Crystal, Symmetry, Case, Theory, Result
trigonal Co11Pd3, P3m1, -, GGA-PBEsol, lattice constant a 2.556 Å; lattice constant c 28.45 Å; density 9.977 g/cm³; mean distance to the nearest neighbour 2.441 Å; shortest distance from Co to its first shell of neighbours 2.390 Å; longest distance from Co to its first shell of neighbours 2.636 Å
orthorhombic RbSrVO3, Cmce, -, PBE+U, lattice constant a 5.895 Å; lattice constant b 11.54 Å; lattice constant c 12.62 Å
monoclinic SiWO5, Pm, -, GGA-PBEsol, lattice constant a 5.004 Å; lattice constant b 3.259 Å; lattice constant c 6.283 Å; density 5.117 g/cm³; mean distance to the nearest neighbour 1.740 Å; β of the conventional cell 112.4 °
rhombohedral Fe3AlO6, R3, "ε_[0001] = -1.6%, uniaxial", GGA-PBE, lattice constant a 4.996 Å; lattice constant c 13.49 Å; density 4.963 g/cm³; mean distance to the nearest neighbour 1.911 Å; shortest distance from Al to its first shell of neighbours 1.883 Å; longest distance from Al to its first shell of neighbours 1.978 Å